AgInSn (space group Cm), -2% biaxial strain in the (010) plane by revPBE (remark: doubtful) -> Fermi velocity averaged over the Fermi surface 10.37 10⁵ m/s